Computed values

With PBEsol, we obtain for trigonal InGaAlSb₃ [P3m1, no. 156] a C44 of 23.00 GPa, a Voigt-Reuss-Hill Poisson ratio ν_VRH of 0.276, an empirically estimated Vickers hardness of 3.852 GPa, a polycrystalline P-wave velocity of 3.985 km/s, a shear sound speed (polycrystalline) of 2.216 km/s and a θD^el of 234.6 K.